With r²SCAN+D3(BJ), we obtain for GeS2Se6Sn3 (P3m1, no. 156) (+2.4% [1-100] uniaxial strain) (remark: without LO-TO splitting) a maximum zone-center phonon frequency (no LO-TO splitting) of 326 1/cm.
Calculations on CaMg2Se6Sr3 (C2, no. 5) with AM05 yield a ΔEf of -1.69 eV atom⁻¹.
With GGA-PBEsol, we obtain for AuGaSe2 (C2, no. 5) a static relative permittivity of 13.6.
With GW (G0W0 from HSE06), we obtain for 3R-MoSe2 (R3m, no. 160) a calculated minimum direct band gap of 2.092 eV. As measured, MoSe2 (2H, P63/mmc) has a smallest direct gap of 1.69 eV (single crystal, 77 K, A exciton series limit, E perpendicular to c, exciton absorption series).
Calculations on KNbTe2 (P-6m2) with GGA-PBEsol (remark: without LO-TO splitting) yield a maximum zone-center phonon frequency (no LO-TO splitting) of 263 1/cm.
Calculations on CaIn2O6Sn (R3, no. 146) (under biaxial strain of -0.75% in the (10-10) plane) with r²SCAN yield a c-axis lattice parameter of 14.63 Å, a ρ of 6.231 g/cm3, an average distance from each atom to its closest neighbor of 2.105 Å, a minimum first-shell coordination distance d_min of In of 2.101 Å, a longest In–neighbour distance in the first coordination sphere of 2.290 Å and an out-of-plane strain normal to (10-10) of 0.684 %.
With GGA-PBEsol, we obtain for AsCuSnTe (R3m, no. 160) a ΔEf of -0.07 eV atom⁻¹.
With r²SCAN, we obtain for NbO (Pm-3m, no. 221) (-0.5% [111] uniaxial strain) an electronic density of states near the Fermi level (within about 0.2 eV) of 0.333 states/eV per atom, an energy difference ΔE with respect to the unstrained lattice of 0.309 meV/atom and a uniaxial stress (tension positive) of -1.580 GPa.
Calculations on Ag8Ca2HgZn (P-6m2, no. 187) (in the Sr2Ag8ZnHg lattice) with GGA-PBEsol (remark: without LO-TO splitting) yield a maximum zone-center phonon frequency (no LO-TO splitting) of 216 1/cm.
Calculations on PSiW2 (P4mm, no. 99) with SOGGA11 yield a lowest ω_opt(Γ) (< 0 if imaginary) of 135.7 1/cm.
With PBEsol+SOC, we obtain for MnCr2Se4 (P-1) a net magnetic moment μ of 0.00 μB/atom.
Calculations on AlMo2W (Fm-3m, no. 225) (in the Ti2WAl lattice) with rev-vdW-DF2 yield an electronic density of states near the Fermi level (within about 0.2 eV) of 0.895 states/eV per atom and a mean Fermi speed of 4.226 10⁵ m/s.
Calculations on BInIrNi2 (P4/mmm, no. 123) with GGA-PBEsol yield a lowest ω_opt(Γ) (< 0 if imaginary) of 78.64 1/cm, a ρph(300 K) in the ab plane of 38.19 μΩ-cm, a phonon-limited electrical resistivity ρc at 300 K of 62.30 μΩ-cm, a dimensionless electron–phonon coupling λel-ph of 0.678 and a 300 K electron mean free path of 3.600 nm.
With PET-OMAD-S (machine-learned potential), we obtain for Sc2Te3 (R-3) a bulk modulus B0 of 38 GPa.
Calculations on AgAl7 (Cmmm, no. 65) with r²SCAN yield a ρ of 3.803 g/cm3, an average distance from each atom to its closest neighbor of 2.796 Å, a cell length a of 5.617 Å, a lattice parameter b of 8.194 Å, a c-axis lattice parameter of 5.630 Å and an avg. NN distance at the Ag site (12 neighbors) of 2.845 Å.
With GGA-PBEsol, we obtain for AgK2LiO2 (I4/mmm, no. 139) a bulk modulus B0 of 38 GPa.
Calculations on GeO7SiSnZr (P1, no. 1) with optB88-vdW (remark: doubtful: it includes the strain energy of another functional's geometry) yield a ΔEf of -2.58 eV atom⁻¹.
With N12, we obtain for K2SiTe4Zn (I-42m, no. 121) (remark: doubtful) an average high-frequency dielectric constant of 6.702 and a mean long-wavelength refractive index of 2.589.
With r²SCAN, we obtain for AgN2Pd (R-3m, no. 166) (in the PdAgO2 lattice) an average distance from each atom to its closest neighbor of 2.088 Å and an avg. NN distance at the N site (4 neighbors) of 2.092 Å.
Calculations on Mn9Co2Pt (P-3m1) with PET-OMat-S (machine-learned potential) (remark: doubtful: the cell and its end members may not have kept one structure) yield an energy relative to the composition-weighted average of Mn3Co and Mn3Pt in their Pm-3m forms of 9.098 meV/atom.
Calculations on Ga2TiZn (P4/mmm, no. 123) (in the MgTiGa2 lattice) with HSE03 yield a lowest ω_opt(Γ) (< 0 if imaginary) of 128.2 1/cm.
Calculations on Hf3Te2 (I4/mmm, no. 139) with LDA (VWN) yield an electronic density of states near the Fermi level (within about 0.4 eV) of 0.600 states/eV per atom.
With LDA (VWN), we obtain for IrMo2Si3 (P4/mmm, no. 123) an electronic density of states near the Fermi level (within about 0.2 eV) of 0.618 states/eV per atom.
Calculations on Be2CdTe5Zn2 (R3m, no. 160) with HSE (remark: doubtful: it includes the strain energy of another functional's geometry) yield a ΔEf of -0.51 eV atom⁻¹.